At the r2SCAN+rVV10 level, Ba2ScInSe5 in Cmc21 shows an elastic tensor component C11 of 89.2 GPa, an elastic tensor component C12 of 23.5 GPa, an elastic tensor component C13 of 32.4 GPa, an elastic tensor component C22 of 58.6 GPa, an elastic tensor component C23 of 29.2 GPa and an elastic tensor component C33 of 66.3 GPa.
According to r2SCAN+U, trigonal K₃WCl₂F₆ in P3̄m1, #164 has a mean Bader atomic volume of potassium of 21.3 Å³, a mean Bader atomic volume of tungsten of 9.5 Å³, a mean Bader atomic volume of chlorine of 36.3 Å³ and a mean Bader atomic volume of fluorine of 15.7 Å³.
According to DFT-r2SCAN, orthorhombic Ca₃PdZn₂ in Pnma, #62 has a N_3d(EF) of Ca in states/(eV·Ca atom) of 0.55, a N_4d(EF) of Pd in states/(eV·Pd atom) of 0.13 and a N_3d(EF) of Zn in states/(eV·Zn atom) of 0.006.
According to DFT-r2SCAN, rhombohedral K₄ScPu₃O₈ in R3̄m, #166 has a nearest-neighbour Sc–O distance of 2.21 Å, a nearest-neighbour Pu–O distance of 2.36 Å and a nearest-neighbour K–O distance of 2.75 Å.
According to DFT-r2SCAN, orthorhombic ScTa₅Ru₆ in Cmmm, #65 has a N_3d(EF) of Sc in states/(eV·Sc atom) of 0.24, a N_5d(EF) of Ta in states/(eV·Ta atom) of 0.88 and a N_4d(EF) of Ru in states/(eV·Ru atom) of 0.72.
At the DFT-r2SCAN level, tetragonal ScFePt₆ in P4/mmm, #123 shows a reflectance at 450 nm of 62 %, a reflectance at 550 nm of 65 %, a reflectance at 633 nm of 61 % and a reflectance at 650 nm of 61 %.
According to DFT-r2SCAN, monoclinic FrCuH₄ in C2/m, #12 has a V/N of 19.3 Å^3/atom.
According to DFT-r2SCAN, hexagonal Ba₂SrZn₆ in P6/mmm, #191 has a mean Bader atomic volume of barium of 29.3 Å³, a mean Bader atomic volume of strontium of 21.9 Å³ and a mean Bader atomic volume of zinc of 27.4 Å³.
According to DFT-r2SCAN, tetragonal Ca₄PdIn₃ in P4/mmm, #123 has an interband contribution to ε2 at 3 eV of 7.4 and an interband contribution to ε2 at 5 eV of 4.2.
According to DFT-r2SCAN, hexagonal HfRhPt in P6₃/mmc, #194 has a N_5d(EF) of Hf in states/(eV·Hf atom) of 0.64, a N_4d(EF) of Rh in states/(eV·Rh atom) of 0.41 and a N_5d(EF) of Pt in states/(eV·Pt atom) of 0.21.
According to r2SCAN+U, orthorhombic Cu₂ZnF₆ in Pnnm, #58 has an electric field gradient Vzz at Cu of -24.1 ×10²¹ V/m², a quadrupole asymmetry parameter for copper of 0.03, a Cu quadrupolar coupling constant CQ (absolute value) of 128 MHz, a highest Cu NQR frequency of 64.0 MHz, an electric field gradient Vzz at Zn of 4.25 ×10²¹ V/m² and a quadrupole asymmetry parameter for zinc of 0.02.
At the DFT-HSE06 level, monoclinic C₇H₈N₂S in P2₁/c, #14 shows a calculated band gap Eg of 3.74 eV.
According to DFT-r2SCAN, CaLa3VO8 in Cmcm has an E(VB) − E(VB−1) of 0.00 eV.
According to r2SCAN+rVV10, monoclinic C₁₂H₁₀Cl₃P in C2/c, #15 has a ΔE_hull of 151 meV per atom, an atomization energy per atom of 4.86 eV per atom and a crystallographic density Dx of 1.62 g/cm³.
According to DFT-HSE06, AgCd2AtO6 in R3 has a calculated Eg^SOC of 0.00 eV.
At the DFT-r2SCAN level, rhombohedral LaScO₃ in R3̄c, #167 shows a Sc quadrupolar coupling constant CQ (absolute value) of 7.96 MHz, a highest Sc NQR frequency of 1.71 MHz, an electric field gradient Vzz at O of 2.34 ×10²¹ V/m², a quadrupole asymmetry parameter for oxygen of 0.45, an O quadrupolar coupling constant CQ (absolute value) of 1.45 MHz and a highest O NQR frequency of 0.419 MHz.
At the DFT-r2SCAN level, MnNi6In in P4/mmm shows a N_3d(EF) of Mn in states/(eV·Mn atom) of 0.23, a N_3d(EF) of Ni in states/(eV·Ni atom) of 0.55, a N_5s(EF) of In in states/(eV·In atom) of 0.057 and a N_5p(EF) of In in states/(eV·In atom) of 0.20.
According to r2SCAN+rVV10, tetragonal Ba₂PdAg₃Bi₄ in P4̄m2, #115 has a Pd quadrupolar coupling constant CQ (absolute value) of 10.5 MHz and a highest Pd NQR frequency of 3.16 MHz.
According to r2SCAN+rVV10, rhombohedral Ba₂Ni₂Cu in R3̄m, #166 has a formation enthalpy of 0.00 eV per atom.
At the DFT-r2SCAN level, TaNbMnRu in P4mm shows an unscreened Drude ħω_p of 4.13 eV, a lowest bare plasma energy over all polarisations of 3.23 eV, a lowest-energy plasmon of 10.87 eV, a fraction of incident sunlight absorbed by an opaque specimen of 41 %, a VLT (10 nm film) of 14 % and a width of the hyperbolic region of 0.00 eV.
At the DFT-r2SCAN level, tetragonal Ag₁₂Zn₃Al in P4/mmm, #123 shows a N_4d(EF) of Ag in states/(eV·Ag atom) of 0.045, a N_3d(EF) of Zn in states/(eV·Zn atom) of 0.004 and a N_3p(EF) of Al in states/(eV·Al atom) of 0.60.
According to r2SCAN+rVV10, Sr6RhPd in Amm2 has a shear modulus of 11.4 GPa, a tensile modulus of 29.0 GPa, a Poisson's ratio ν of 0.27, a crystallographic density Dx of 4.06 g/cm³, a bulk modulus of elasticity of 19.7 GPa and a universal elastic anisotropy (AU) of 0.39.
According to DFT-r2SCAN, rhombohedral Sc₃TiNb₃N₈ in R3̄m, #166 has a λ at the reflectance dip of 650 nm and a R at the reflectance dip of 30 %.
According to r2SCAN+rVV10 shifted to the HSE06 gap, Li2PaTe3 in C2/m has a refractive index at 589 nm normal to the ab plane of 2.77, a na(589 nm) of 2.86 and a refractive index for 589 nm light polarised parallel to the b-axis of 2.86.